Calculated properties

According to SevenNet-l3i5 (machine-learned potential), PdIn2SnO6 [R3, no. 146] has a softest optical mode frequency at q = 0 (negative if unstable) of 109.8 cm-1. At the PBEsol level, K2BiSbO4 [C2, no. 5] shows a softest optical mode frequency at q = 0 (negative if unstable) of 61.56 cm-1, an orientationally averaged electronic relative permittivity ε_r,∞ of 4.175 and a polarization-averaged long-wavelength refractive index of 2.043. At the PBEsol level, Co2Ag2CuNi [C2/m, no. 12] shows a softest optical mode frequency at q = 0 (negative if unstable) of 39.06 cm-1. According to MEAM (force field), Pt4Cu3 [R3, no. 146] has a softest optical mode frequency at q = 0 (negative if unstable) of 91.93 cm-1. According to PET-OMat-S (machine-learned potential), Pb3ZnSe4 [P-43m, no. 215] has a softest optical mode frequency at q = 0 (negative if unstable) of 28.96 cm-1. At the PET-OMAD-S (machine-learned potential) level, Zn2GeTe4 [I-42m, no. 121] shows a softest optical mode frequency at q = 0 (negative if unstable) of 53.63 cm-1. As measured, TiO2 (anatase, I41/amd) at ambient pressure has a refractive index of 2.5612 (at 589.3 nm). As measured, TiO2 (phase not stated) at ambient pressure has a size of the birefringence of 0.287 (single crystal). As measured, TiO2 (rutile, P42/mnm) at ambient pressure has an electronic permittivity of 7.37 (weighted mean over directions). According to PBEsol, TiO2 [P63/mmc] (at 8 GPa) has a softest optical mode frequency at q = 0 (negative if unstable) of -155.4 cm-1, an orientationally averaged electronic relative permittivity ε_r,∞ of 3.159, a polarization-averaged long-wavelength refractive index of 1.777 and a refractive index difference n_e − n_o of 0.007. According to PBEsol, IrAuCd2In2 [P4/mmm, no. 123] has a softest optical mode frequency at q = 0 (negative if unstable) of 16.66 cm-1. According to GAM, TiCoNiZn [F-43m, no. 216] has a softest optical mode frequency at q = 0 (negative if unstable) of 201.2 cm-1. At the SevenNet-0 (machine-learned potential) level, NiGeO3 [R-3, no. 148] shows a softest optical mode frequency at q = 0 (negative if unstable) of 146.6 cm-1. According to PBEsol, Sc4PtNi2Ge [R-3m, no. 166] has a softest optical mode frequency at q = 0 (negative if unstable) of 42.83 cm-1. At the MACE-MPA-0 (machine-learned potential) level, Zr5In [Cmmm, no. 65] shows a softest optical mode frequency at q = 0 (negative if unstable) of 74.73 cm-1. According to r2SCAN, TiInBr6 [R-3, no. 148] has a softest optical mode frequency at q = 0 (negative if unstable) of 55.35 cm-1. At the PBEsol level, WRu3IrSi5 [P4mm, no. 99] shows a softest optical mode frequency at q = 0 (negative if unstable) of 53.87 cm-1. At the MACE-MPA-0 (machine-learned potential) level, ZrCrAl6 [P4/mmm, no. 123] shows a softest optical mode frequency at q = 0 (negative if unstable) of 144.5 cm-1. According to MACE-MPA-0 (machine-learned potential), La2ZnPtO6 [C2/m, no. 12] has a softest optical mode frequency at q = 0 (negative if unstable) of 84.94 cm-1. At the PET-OMAD-S (machine-learned potential) level, WTa2Si2C5 [R3m, no. 160] shows a softest optical mode frequency at q = 0 (negative if unstable) of 48.07 cm-1. According to PBEsol, Mg3Au4Al [I4/mmm] has a softest optical mode frequency at q = 0 (negative if unstable) of 45.43 cm-1. According to PBEsol, TaCr2Co5 [Cmmm, no. 65] has a softest optical mode frequency at q = 0 (negative if unstable) of 133.3 cm-1. According to r2SCAN, Li2GeSe3 [Cm, no. 8] has a softest optical mode frequency at q = 0 (negative if unstable) of 33.87 cm-1. According to rVV10, C6H10N2O4 [Ibam, no. 72] (pressurized to 4.5 GPa) has a softest optical mode frequency at q = 0 (negative if unstable) of 89.39 cm-1. At the PBEsol level, VCrFe4 [F-43m] (remark: doubtful) shows a softest optical mode frequency at q = 0 (negative if unstable) of 49.70 cm-1. According to MACE-MPA-0 (machine-learned potential), Ru7Ge4 [Imm2] has a softest optical mode frequency at q = 0 (negative if unstable) of 67.57 cm-1. According to SevenNet-l3i5 (machine-learned potential), SrPdCl6 [R-3, no. 148] has a softest optical mode frequency at q = 0 (negative if unstable) of 59.92 cm-1. At the PET-OMat-S (machine-learned potential) level, hcp Hf shows a softest optical mode frequency at q = 0 (negative if unstable) of 73.17 cm-1. According to SevenNet-l3i5 (machine-learned potential), Mg2ScNbO6 [Fm-3m, no. 225] has a softest optical mode frequency at q = 0 (negative if unstable) of -296.0 cm-1. According to LDA, 2H-Au has a softest optical mode frequency at q = 0 (negative if unstable) of 42.30 cm-1. According to PET-OMAD-S (machine-learned potential), In3VO4 [Imm2, no. 44] has a softest optical mode frequency at q = 0 (negative if unstable) of 25.57 cm-1. According to EAM (force field), Co2Ag2Cu [I4mm, no. 107] has a softest optical mode frequency at q = 0 (negative if unstable) of 83.21 cm-1. According to HSE06, La2Lu2In2O [I4/mmm] has a softest optical mode frequency at q = 0 (negative if unstable) of 71.27 cm-1. At the MACE-MPA-0 (machine-learned potential) level, CrNb3C2N2 [P3m1] shows a softest optical mode frequency at q = 0 (negative if unstable) of 91.85 cm-1. According to BLYP, Mg2FeH6 [Fm-3m, no. 225] has a softest optical mode frequency at q = 0 (negative if unstable) of -189.6 cm-1.